Simulation summary

bare monoclinic HfO2(-111), surface Hf atom (bonded to 5 O, and to F of the adsorbate; 1.0 Å below the adsorbate-free surface's top heavy atom) beside the adsorbed product of the step WF5* → WF4* + F* (earlier: WF6 dissociates at its bond to F), coverage 0.76 per nm²; PBEsol ΔSCF on r2SCAN+rVV10 geometries (remark: its lab check passed, but had no case like this; its calibration, in a metal, may not carry over; the product may have lower forms; less sure for a transition metal in a compound); core-level Hf 4f7/2 binding energy (from the vacuum level of the adsorbate-free surface, calibrated to one measured line) 21.68 eV